DFT results

We ran vdW-DF-cx on a neutral Si interstitial in SiC (space group P3m1) (40-atom cell, Si-rich) (remark: doubtful: it includes the strain energy of another functional's geometry) and found that its formation energy is 9.92 eV.
When carbon incorporated on the nitrogen sublattice in delta′-dititanium nitride (space group I4_1/amd) (C doping level: 25%) is calculated with DFT-PBEsol, the lattice parameter a is 4.132 Å, the unit cell dimension c is 8.793 Å, the mean dopant-site bond length (CN = 6) is 2.072 Å and the atomic volume change ΔΩ/Ω_0 is 1.409 %.
When the neutral tin vacancy in β-tritin tetranitride (space group P6_3/m) (28-atom host supercell) is calculated with LAK, the net spin magnetic moment per cell is 4 μ_B and the maximum local spin moment is 0.759 μ_B.
When trigonal Ba2SrZr2SnO9 (space group P3m1) is calculated with MACE-MPA-0 (machine-learned potential), the atomic volume is 14.9 Å³ per atom.
We ran LAK on iodine incorporated on the tellurium sublattice (3-fold site) in trigonal Ni5Te8 (space group P-3m1) (I doping level: 12.5%) and found that its density of states within about 0.4 eV of the Fermi energy is 0.569 states/eV per atom.
We ran PET-OMAD-S (machine-learned potential) on tetragonal TeSe (space group P4/mmm) and found that its atomic volume is 26.2 Å³ per atom.
We ran DFT (LDA) on a sheet of Bi2SSeTe (space group R3m) (1 layer) and found that its cleaving energy is 0.28 J/m^2.
We ran rev-vdW-DF2 on a (010)-oriented orthorhombic ordered Sc0.8In0.2N surface (space group Immm) (slab thickness = 6.8 Å) and found that its CBM depth below vacuum is 3.41 eV.
We ran PET-OMat-S (machine-learned potential) on a neutral Ga vacancy (4-fold site) in GaAlNAs (space group P3m1) (32-atom cell, from the pure elements) and found that its formation energy is 0.35 eV.
We ran DFT-PBEsol on tetragonal FeCoNi2 (space group P4mm) and found that its atomic volume is 10.6 Å³ per atom.
We ran DFT-PBE on monoclinic Zr2NiP (space group P2_1/m) and found that its E_form is -1.02 eV per atom.
When a (11-20)-oriented rhombohedral ordered Ga0.5Sc0.5N surface (space group R3m) (slab thickness = 8.3 Å) is calculated with MACE-MPA-0 (machine-learned potential), the specific surface energy is 1.23 J/m^2.
We ran DFT (LDA) on a sheet of MnFePBr (space group Pmm2) (4 layers) and found that its net spin moment is 1.00 μ_B/atom.
We ran SevenNet-0+D3(BJ) (machine-learned potential) on a neutral tellurium-on-indium antisite defect in hexagonal indium(II) telluride (space group P6_3/mmc) (32-atom supercell, Te-rich conditions) and found that its formation energy is 0.61 eV.
When Sb substituting for Cd (site 1 of 2) in Mg2Cd2HgTe5 (space group R3m) (16.7% Sb) is calculated with vdW-DF-cx (remark: doubtful: the moment doesn't fit the electron count, so bands are partly filled on this k-mesh), the net spin magnetic moment per cell is 0.555 μ_B and the maximum local spin moment is 0.272 μ_B.
We ran DFT-PBEsol on a neutral niobium-on-tantalum antisite defect in monoclinic ordered Ta0.25Nb0.75P (space group C2) (32-atom host supercell) and found that its mean radial displacement of the defect's first coordination shell (positive outward) is 0.000 Å and its largest host-atom relaxation distance is 0.004 Å.